First-principles data

| compound | system | functional | remark | result |
|---|---|---|---|---|
| the reaction SiH* → H* + Si* on Rh(100) | - | harmonic transition-state theory on RPBE//rev-vdW-DF2 | the saddle is mainly another motion than the bond's breaking | log10(k_f/s⁻¹) at 200 °C 7.0; log10(k_f/s⁻¹) at 300 °C 8.1; log10(k_f/s⁻¹) at 400 °C 8.9; log10 of the backward rate constant in site⁻¹ s⁻¹ at 300 °C and unit coverages 6.8 |
| reaction Ru(Me-amd)2(CO)2* → Ru(CH3NC(CH3)NCH2)(Me-amd)(CO)2* + H* on Ru(0001) precovered with 3.8 NH per nm² | 1.59 nm² cell, Me-amd: N,N'-dimethylacetamidinate | harmonic transition-state theory on RPBE//rev-vdW-DF2 | may be too fast, as any rise to the separated fragments isn't counted; the reactant is unbound in this method, so this means little | log10(k_f/s⁻¹) at 200 °C 8.0; log10(k_f/s⁻¹) at 300 °C 8.9; log10(k_f/s⁻¹) at 400 °C 9.5 |
| Mo(C6H6)2* → Mo(C6H6)* + C6H6* on silicon-terminated tetragonal MoSi2(112) with 4.8 preadsorbed CH3/nm² | 1.65 nm² cell | harmonic transition-state theory on r2SCAN+rVV10//rev-vdW-DF2 | the same calculation in rev-vdW-DF2 missed its lab check on clean surfaces' barriers; the barrier may be too high, as the path starts above the reactants' lowest state; the layer rearranges into a higher form than its reference, and a lower one may exist; the path may rise further; only an estimate, as no saddle converged; may be too fast, as any rise to the separated fragments isn't counted | log10(k_f/s⁻¹) at 200 °C 1.7; log10(k_f/s⁻¹) at 300 °C 3.4; log10(k_f/s⁻¹) at 400 °C 4.6; common logarithm of the reaction probability per surface collision from the gas phase at 300 °C, layer blocking not included -8.2 |
| reaction Hf(CH3O)(MeCp)2(NH3)* → Hf(CH3OH)(MeCp)2(NH2)* on Hf/N-terminated HfN(100) | - | harmonic transition-state theory on RPBE//rev-vdW-DF2 | the path's real top is probably higher; only an estimate, as no saddle converged | log10(k_f/s⁻¹) at 200 °C 2.6; log10(k_f/s⁻¹) at 300 °C 4.2; log10(k_f/s⁻¹) at 400 °C 5.3; log10 k_r (s⁻¹) for the reverse reaction at 300 °C 8.4 |
| N2O* dissociating into NO* and N* on Mo (110) precovered with 1.1 methylbenzene per square nanometre | 1.75 nm² cell | harmonic transition-state theory on optB88-vdW//rev-vdW-DF2 | the same calculation in rev-vdW-DF2 missed its lab check on clean surfaces' barriers; an adsorbed state may be short-lived; it may split as it lands | log10(k_f/s⁻¹) at 200 °C 13.0; log10(k_f/s⁻¹) at 300 °C 13.1; log10(k_f/s⁻¹) at 400 °C 13.1 |
| the reaction AlH(CH3)2* → Al(CH3)2* + H* on Al/Ni-terminated NiAl(110) precovered with 7.5 CH3 per nm² | 0.94 nm² cell | harmonic transition-state theory on r2SCAN+rVV10//rev-vdW-DF2 | the same calculation in rev-vdW-DF2 missed its lab check on clean surfaces' barriers; the layer rearranges into a lower form than its reference; an adsorbed state may be short-lived; the layer has a lower arrangement that the search missed; counts from the reactant's rearranged layer; the top may be too high, as its layer is in a higher form than the reactant's | log10(k_f/s⁻¹) at 200 °C 10.8; log10(k_f/s⁻¹) at 300 °C 11.2; log10(k_f/s⁻¹) at 400 °C 11.5 |
| decomposition of chemisorbed or physisorbed SiH2Cl2 to surface-bound SiH2Cl and Cl on Co/Si-terminated CoSi2(110) | - | harmonic transition-state theory on optB88-vdW//rev-vdW-DF2 | the same calculation in rev-vdW-DF2 missed its lab check on barriers; it probably has a faster way to split | log10(k_f/s⁻¹) at 200 °C 7.1; log10(k_f/s⁻¹) at 300 °C 7.9; log10(k_f/s⁻¹) at 400 °C 8.5; log10 of the backward rate constant in site⁻¹ s⁻¹ at 300 °C and unit coverages 1.6; log10 γ at 300 °C, γ = reaction probability per gas-surface collision -4.0 |
| CH2NH2* dissociating to CH2NH* + H* on Al/Cu-terminated η2-CuAl(001) (b < c < a) | - | harmonic transition-state theory on rev-vdW-DF2 | this method missed its lab check on barriers | log10(k_f/s⁻¹) at 200 °C 3.2; log10(k_f/s⁻¹) at 300 °C 5.0; log10(k_f/s⁻¹) at 400 °C 6.2; log10 of the backward rate constant in site⁻¹ s⁻¹ at 300 °C and unit coverages 5.4 |
| Pt(CH3)2(CO)2* ⟶ Pt(CH2)(CH3)(CO)2* + H* on a 17.7 nm⁻² Pt-precovered, Si-terminated PtSi(011) surface (b < a < c) | 1.58 nm² cell | harmonic transition-state theory on RPBE//rev-vdW-DF2 | an adsorbed state may be short-lived; it may split as it lands; the surface itself rearranges; only an estimate, as no saddle converged; may be too fast, as any rise to the separated fragments isn't counted | log10(k_f/s⁻¹) at 200 °C 7.6; log10(k_f/s⁻¹) at 300 °C 8.4; log10(k_f/s⁻¹) at 400 °C 9.1 |
| decomposition of chemisorbed or physisorbed SiCl2F to surface-bound SiClF and Cl on Si/Ti-terminated Ti5Si3(0001) | - | harmonic transition-state theory on optB88-vdW//rev-vdW-DF2 | the same calculation in rev-vdW-DF2 missed its lab check on barriers; the program warned about an electronic state | log10(k_f/s⁻¹) at 200 °C 4.1; log10(k_f/s⁻¹) at 300 °C 5.6; log10(k_f/s⁻¹) at 400 °C 6.7; log10 of the backward rate constant in site⁻¹ s⁻¹ at 300 °C and unit coverages -6.0 |
| conversion of surface-bound Ir(N,N′-dimethylacetamidinato)(CO)2 into Ir(CH3NC(CH3)NCH2)(CO)2* and an adsorbed H atom on a (111) iridium surface with 15.5 coadsorbed Zn atoms per nm² | 1.61 nm² cell, Me-amd: N,N'-dimethylacetamidinate | harmonic transition-state theory on r2SCAN+rVV10//rev-vdW-DF2 | the same calculation in rev-vdW-DF2 missed its lab check on clean surfaces' barriers; may be too fast, as any rise to the separated fragments isn't counted | log10(k_f/s⁻¹) at 200 °C -3.1; log10(k_f/s⁻¹) at 300 °C -0.4; log10(k_f/s⁻¹) at 400 °C 1.5; log10 γ at 300 °C, γ = reaction probability per gas-surface collision -5.0 |
| surface step Al(CH3)ClI* → AlClI* + CH3* on Al-terminated ZrAl3(110) with the D0₂₃ structure | - | harmonic transition-state theory on RPBE//rev-vdW-DF2 | - | log10(k_f/s⁻¹) at 200 °C 9.3; log10(k_f/s⁻¹) at 300 °C 9.8; log10(k_f/s⁻¹) at 400 °C 10.1; log10 of the backward rate constant in site⁻¹ s⁻¹ at 300 °C and unit coverages 10.2; log10 γ at 300 °C, γ = reaction probability per gas-surface collision 0.0 |
| AlH3Cl(ads) → AlH3(ads) + Cl(ads) on Al-terminated Ni2Al3(10-11) | - | harmonic transition-state theory on rev-vdW-DF2 | this method missed its lab check on barriers | log10(k_f/s⁻¹) at 200 °C 9.7; log10(k_f/s⁻¹) at 300 °C 10.2; log10(k_f/s⁻¹) at 400 °C 10.6; log10 of the backward rate constant in site⁻¹ s⁻¹ at 300 °C and unit coverages 8.1 |
| reaction Sc(Me-amd)3* + H* → Sc(Me-amd)2* + HMe-amd* on Sc/Si-terminated ScSi(010) (axes c < a < b) | HMe-amd: N,N'-dimethylacetamidine, Me-amd: N,N'-dimethylacetamidinate | harmonic transition-state theory on optB88-vdW//rev-vdW-DF2 | the same calculation in rev-vdW-DF2 missed its lab check on barriers; the saddle is only one stage's, and another may be higher; DFT didn't follow the whole path | 200 °C forward rate constant per site at unit coverages, log10(k/s⁻¹) -4.4; 300 °C forward rate constant per site at unit coverages, log10(k/s⁻¹) -1.3; 400 °C forward rate constant per site at unit coverages, log10(k/s⁻¹) 0.8; log10 of the backward rate constant in site⁻¹ s⁻¹ at 300 °C and unit coverages 4.2 |
| SiBrN(CH3)2* dissociation to SiN(CH3)2* and Br* on C54-phase TiSi2(131) with mixed Si/Ti termination (indexed with a < b < c) | - | harmonic transition-state theory on r2SCAN+rVV10//rev-vdW-DF2 | the same calculation in rev-vdW-DF2 missed its lab check on barriers; a pose with a barely broken bond is lower; an earlier saddle may be higher | log10(k_f/s⁻¹) at 200 °C 11.2; log10(k_f/s⁻¹) at 300 °C 11.8; log10(k_f/s⁻¹) at 400 °C 12.1 |
| the reaction CH3CH2I* → C2H5* + I* on Cu(111) | - | harmonic transition-state theory on optB88-vdW//rev-vdW-DF2 | the same calculation in rev-vdW-DF2 missed its lab check on barriers; a structure isn't fully relaxed | log10(k_f/s⁻¹) at 200 °C 10.3; log10(k_f/s⁻¹) at 300 °C 10.9; log10(k_f/s⁻¹) at 400 °C 11.3; log10 of the backward rate constant in site⁻¹ s⁻¹ at 300 °C and unit coverages 5.0; log10 γ at 300 °C, γ = reaction probability per gas-surface collision -0.1 |